* Sn3TiS8 (R-3m), +0.75% biaxial strain in the (0001) plane: PBEsol strain component in the direction normal to (0001) -0.409 %